First-principles data

At the r2SCAN+rVV10 level, Ni2MnTe3 [P21/m] shows a mean Bader effective charge QB of Ni of -0.04 e, a mean Bader effective charge QB of Mn of 0.85 e and a mean Bader effective charge QB of Te of -0.26 e. According to r2SCAN+U+rVV10, Ag2MnAuBr6 [R3] has a Mn magnetic moment of 4.49 Bohr magnetons and an Au magnetic moment of -0.08 Bohr magnetons. According to r2SCAN+U+rVV10, Bi2FeF8 [C2/m] has a n(Bi 6s) per atom summed over filled states of 1.9, a mean energy of the filled bismuth 6s states measured from the valence band edge of -9.12 eV, a n(Bi 6p) per atom summed over filled states of 1.0, a mean energy of the filled bismuth 6p states measured from the valence band edge of -6.01 eV, a n(Fe 3d) per atom summed over filled states of 6.1 and a mean energy of the filled iron 3d states measured from the valence band edge of -3.25 eV. According to r2SCAN+rVV10, KLaAu2Sb2 [P-3m1] has an E_f of -0.84 eV atom⁻¹.